Computed values

grain boundary diffusion of Re in bcc W along the Σ3(112)[1-10] symmetric tilt boundary
functional: RPBE
remark: the same calculation in r2SCAN missed its lab check
energy barrier for migration along [1-10] of the pair formed by Re on a W site and a W vacancy: 1.66 eV
energy barrier for migration along [11-1] of the pair formed by Re on a W site and a W vacancy: 1.51 eV